| Compound | System | Functional | Remark | (0/-2) charge transition level above the VBM of 4H-SiC [eV] |
|---|---|---|---|---|
| interstitial O near the interface of SiO2 on the polar faces of 4H-SiC | 2.2 Å into the 4H-SiC from interface 2, the C face, (000-1), of 4H-SiC against SiO2, bonded to 3 Si at charge +2, bonded to 1 C + 2 Si at charge -2 | HISS | one site in one model; involves a charge that breaks a bond of the interface's own; the same calculation in HSE06 missed its lab check | 3.36 |